LiIrBiAsO6 (R3, rhombohedral)
functional: DFT-PBEsol
effective mass of electrons: 1.05 m₀

Be2SnSiAs4 (I-4, tetragonal)
functional: HISS
effective mass of electrons: 0.29 m₀

Zn6SSe2Te3 (P3m1, trigonal)
functional: WC
effective mass of electrons: 0.10 m₀

NbRhGe (F-43m, cubic)
functional: DFT-PBEsol
effective mass of electrons: 0.20 m₀

GaPOTeSe2 (P1, triclinic)
functional: TM
effective mass of electrons: 0.64 m₀

Sr2In2O5 (I-42m, tetragonal)
functional: HLE16
effective mass of electrons: 0.41 m₀

Zn4CdS2Te3 (Cm)
functional: DFT-r2SCAN
effective mass of electrons: 0.13 m₀

K2H2IBr3 (P3m1, trigonal)
functional: DFT-PBEsol
effective mass of electrons: 0.43 m₀